First-principles data

- Ba3Zr2O7 (I4/mmm), As substituting for O (site 2 of 3), 14.3% As: HSE03 computed width of the largest electronic gap close to E_F 1.305 eV, computed E_gap (HOMO-LUMO) 0.000 eV
- B2 C1 Lu1 Ni2 (I4/mmm), neutral C vacancy (VC), 30-atom cell, chemical potentials of the pure elements: DFT-r2SCAN (remark: doubtful: it includes the strain energy of another functional's geometry) defect formation energy 0.81 eV
- scheelite-type HfSiO4, (001) surface, 10.5 Å thick: RPBE ionization energy 7.19 eV
- Ga2 Te3 (Cc), (010) surface, 6.4 Å thick: PET-MAD-S 1.6 (machine-learned potential) surface formation energy 0.28 J/m^2
- Li3Cd3Ag6Sn4 (Cm): rSCAN (remark: doubtful: it includes the strain energy of another functional's geometry) ΔH_f -0.11 eV per atom
- PtCuAl4 (P4/mmm): DFT-PBEsol elastic tensor component C33 176.8 GPa, elastic tensor component C44 47.34 GPa, polycrystalline Poisson's ratio ν (Hill average) 0.330, polycrystalline longitudinal sound velocity 5.379 km s⁻¹, shear sound speed (polycrystalline) 2.709 km s⁻¹, Debye temperature from elastic constants 355.7 K
- C4 Ge1 Si3 Sn2 (P3m1), (11-20) surface, 5.2 Å thick: revPBE WF 4.47 eV
- C3 Hf4 N2 Nb1 (Imm2): PET-MAD-S 1.6 (machine-learned potential) average volume per atom 11.9 Å3/atom